Computed values

| Compound | Case | Theory | Remark | Ionization potential (IP) [eV] |
|---|---|---|---|---|
| SnSiS₂Se₂ | isolated sheet, strained +2.4% along both in-plane axes | HSE06@PBE | doubtful | 6.4 |
| GeSe | isolated sheet, strained -1% along both in-plane axes | GGA-PBEsol | - | 4.1 |
| Ge₂SSe | isolated sheet, +1% uniaxial strain along the shortest lattice vector | GGA-PBEsol | - | 4.4 |
| GeSb₂Te₄ | isolated sheet | GGA-PBEsol | - | 4.8 |